When O diffusion along the coincidence interface of Mo(110) with Si-terminated 3C-SiC(111) (6:5 supercell match, relative rotation 19.5°, with the strain (2.3% and 0.2%) applied to SiC) is calculated with r2SCAN meta-GGA (remark: this method missed its lab check; an idealized interface), the interstitial O Em ∥ [1̄11] is 1.68 eV and the interstitial O Em ∥ [11̄2] is 1.83 eV.
We ran RPBE on O diffusion along the coincidence interface of Ru(0001) with β-Si3N4(0001) (matched at 25:3 surface cells, rotated by 30°, Si3N4 strained by 2.6% and 2.6%) (remark: the same calculation in r2SCAN missed its lab check; an idealized interface) and found that its interstitial O Em ∥ [21̄1̄0] is 1.79 eV and its interstitial O Em ∥ [011̄0] is 1.79 eV.
We ran DFT (PBEsol) on O diffusion along the coincidence interface of Rh(111) with N-terminated wurtzite AlN(000-1) (4:3 supercell match, relative rotation 30°, with the strain (-0.1% and -0.1%) applied to AlN) (remark: the same calculation in r2SCAN missed its lab check; an idealized interface; metastable, as the host can rebuild around the defect) and found that its interstitial O Em ∥ [1̄01] is 0.85 eV and its interstitial O Em ∥ [12̄1] is 0.85 eV.
We ran RPBE on O diffusion along the coincidence interface of Ru(0001) with O-terminated α-quartz SiO2(0001) (13:4 supercell match, relative rotation 13.9°, with the strain (-0.9% and -0.9%) applied to SiO₂) (remark: the same calculation in r2SCAN missed its lab check; an idealized interface; some host atoms leave their sites in the lowest form; may depend on the cell's width) and found that its interstitial O Em ∥ [21̄1̄0] is 2.17 eV and its interstitial O Em ∥ [011̄0] is 2.17 eV.